WSTe, free-standing 2D crystal by HSE -> calculated smallest direct gap 2.055 eV
Ta3VO10 (Pm) by HSEsol -> calculated smallest direct gap 3.104 eV
Ga₂In₂SSe₃ (P3m1), at 2 GPa by HSE06@PBE -> calculated smallest direct gap 1.303 eV
antifluorite Mg₂Ge by HSE06@PBE -> calculated smallest direct gap 1.694 eV; vs lab value: smallest direct gap = 1.64 eV